Simulation summary

Crystal & Space group & System & Method & Quadrupole coupling constant of ⁶⁷Zn [MHz] & Voronoi spin population of the atom [electrons] \\
\hline
InGaZnO4 (IGZO) & P2/m & nitrogen–nitrogen defect pair (N(O)–N(O)), Ga and Zn ordered in rows, charge +1, spin 1/2, on the O site with 2 Ga and 2 Zn at a mean 1.99 Å and the O site with 2 Ga and 2 Zn at a mean 1.99 Å, about C2h symmetry, nucleus: Zn with 4 O at 1.97 to 2.25 Å and 1 N at 2.29 Å, 2.29 Å from the atom with the most spin, mean of 4 alike & DD-PBE0 on HSE06 geometries & 17.2 & 0.023 \\